First-principles data

formula & case & functional & remark & result \\
\hline
amorphous In-Zn oxide (In:Zn = 5:1) & O atom (bonded to 3 In and 1 Zn; 3.07 Å from the defect) at interstitial H (charge -1; as H on metal; nearest metals In at 1.9 Å, In at 2.0 Å, In at 2.8 Å, Zn at 3.0 Å and In at 3.2 Å) & HSE06 on r²SCAN geometries & such values missed their lab check; a learned potential made the glass; usually not the lowest form at this charge; includes a lasting rearrangement of the glass & ¹⁷O QCC (C_Q) 4.24 MHz \\
a-InZnO (In:Zn = 1:2) & random atom, no defects introduced & LAK ΔSCF on r²SCAN geometries & not checked against measurements; a learned potential made the glass & In 3d BE shift vs. the defect-free film's In mean (average of 14 sites) 0.02 eV; In 3d BE shift vs. the defect-free film's In mean (lowest of 14 sites) -0.50 eV; In 3d core-level binding energy shift relative to the In average in the defect-free film (maximum over 14 sites) 0.54 eV; In 3d ΔBE spread (1σ over 14 sites) 0.27 eV; average In 3d chemical shift for indium bonded to 5 O (9 sites, relative to the mean indium binding energy in the defect-free film) 0.13 eV; average In 3d chemical shift for indium bonded to 6 O (5 sites, relative to the mean indium binding energy in the defect-free film) -0.18 eV \\
amorphous In-Ga-Zn oxide (In:Ga:Zn = 2:3:1) & O atom (bonded to 2 Ga and 1 Zn at 1.81 to 1.93 Å), defect-free, quenched sample 7 & DFT-r2SCAN & such values missed their lab check; a learned potential made the glass & ¹⁷O QCC (C_Q) 4.59 MHz; EFG asymmetry parameter η 0.70 \\
[Ca(H$_2$SiO$_4$)(H$_2$O)$_6$] species in an aqueous medium & capped octahedral, singlet, ligand bound by 1 O, protonated at O ×2; ligand, in any protonation state: silicate & B3LYP-D4/C-PCM with no outer waters & - & d(Ca–O_ligand) 2.306 Å; shortest Ca–O(water) distance 2.409 Å; longest Ca–water bond distance 2.610 Å \\
low-cristobalite SiO$_2$(101) carrying 4.9 single (Q³) SiOH groups per 100 Å² & reaction O-W(NtBu)2(NMe2)* + H2 → O-WH(NtBu)2* + HNMe2 (co-reactant's ligand exchange; following O-H* + W(NtBu)2(NMe2)2 → O-W(NtBu)2(NMe2)* + HNMe2; the grafted W is bonded to one O of the surface), simulation cell of area 1.63 nm² & r²SCAN+rVV10 & charges from the smooth valence density & effective Bader charge at the TS geometry of the W atom taking part in the reaction 2.50 e; effective Bader charge at the TS geometry of the N atom taking part in the reaction -1.25 e \\
amorphous indium gallium zinc oxide with an atomic ratio of In:Ga:Zn = 5:1:6 & In atom (bonded to 6 O; 3.90 Å from the defect) at an O vacancy (charge +2; the missing O was bonded to 1 In and 2 Zn; nearest metals In at 2.2 Å, Zn at 2.7 Å, Zn at 2.8 Å, Zn at 2.8 Å and Zn at 3.0 Å) & HSE06 on r²SCAN geometries & such values missed their lab check, which had only other elements; a learned potential made the glass; includes a lasting rearrangement of the glass & ¹¹⁵In quadrupolar coupling constant C_Q 90 MHz \\
a-GaZnO (Ga:Zn = 1:2) & O atom (of a hydroxyl; neighbours Ga at 1.87 Å (which has 4 O), Zn at 2.08 Å (4 O), Zn at 2.20 Å (4 O); H at 0.974 Å; 0.97 Å from the defect) at interstitial H (charge +1; as a hydroxyl; nearest metals Zn at 2.5 Å, Ga at 2.5 Å, Zn at 2.6 Å, Zn at 2.9 Å and Zn at 3.1 Å), spectrum broadened by 1 eV, photon energies calibrated using the experimental ZnO peak & r²SCAN with a full core hole & not checked against measurements; a learned potential made the glass & absolute height of the 1st of 2 peaks in the oxygen K-edge absorption spectrum 1.45 Mb; cross section at the 2nd of 2 maxima in the O K-edge NEXAFS 1.15 Mb \\
*AlH$_3$Cl → *AlH$_2$Cl + *H on NiAl(100) (Al-terminated) & - & rev-vdW-DF2 & this method missed its lab check & transition-state energy relative to the adsorbed reactant 0.29 eV \\